## MoSi2-type Zr2Pd (I4/mmm), (001) surface
RPBE results
adsorption energy of C by RPBE: 0.877 eV
adsorption energy of CH3 by RPBE: 0.45 eV
adsorption energy of C less that of CH3 by RPBE: 0.43 eV

## Mg2CoGa3 (#63)
r²SCAN results
volume: 15.6 Å³/atom